First-principles data

Formula & Case & Method & Remark & Result \\
\hline
hydroxylated hexagonal La2O3(0001), with 10.0 OH per nm² & O atom (bonded to H and C, and to La of the surface; accepting 2 H bonds from O, donating an H bond to O) of intact adsorbed iPrOH, coverage 0.83 per nm² & r2SCAN ΔSCF on r2SCAN+rVV10 geometries & its lab check passed, but had no case like this; one of several forms of this termination; the surface is metastable, as it has a lower form; the substrate's O line converged slowly & O 1s core-level shift excluding final-state screening, relative to the same line of the substrate 2.16 eV \\
bare TiN(100) & O atom (in C4H10AlO; bonded to C and Al, and to Ti of the surface) of the adsorbed product of the step AlMe2(OiPr) → AlMe(OiPr)* + Me*, coverage 0.86 per nm² & r2SCAN ΔSCF on r2SCAN+rVV10 geometries & not checked against measurements; the program warned about the relaxation's electronic state; the product may have lower forms & initial-state part of the O 1s shift (relative to O bonded to C and Al in gaseous AlMe2(OiPr), after adding the adsorbate-free surface's work function) 0.44 eV \\
clean (101)-oriented anatase-type TiO$_2$ surface & O atom (bonded to C) of intact adsorbed CO, at a coverage of 0.86/nm² & r2SCAN ΔSCF on r2SCAN+rVV10 geometries & not checked against measurements & O 1s CLS in the initial-state approximation, relative to O bonded to C in isolated CO molecules 1.05 eV \\
bare Ge(100), with buckled dimers (p(2×2)) & O atom (bonded to C) of intact adsorbed CO, coverage 0.78 per nm² & r2SCAN ΔSCF on r2SCAN+rVV10 geometries & not checked against measurements & O 1s CLS in the initial-state approximation, relative to O bonded to C in isolated CO molecules 0.74 eV \\
SiO$_2$/Si(111) stack (structure 2) & O atom (bonded to 2 Si at 1.61 to 1.63 Å with an angle of 142°; 3.0 Å from the defect's centre; 1.3 Å into the amorphous SiO2 from the interface) at a Si dangling bond (backed by three O) (charge 0; spin moment 1 μB; 1.2 Å into the amorphous SiO2 from the interface) in a stack & PBEsol ΔSCF on HSE06 geometries & atoms' shifts narrowly missed their lab check; one small model of the interface & initial-state component of the O 1s CLS vs. the same atom in the defect-free cell 0.05 eV; final-state contribution to the O 1s core-level shift relative to the same atom without the defect -0.06 eV \\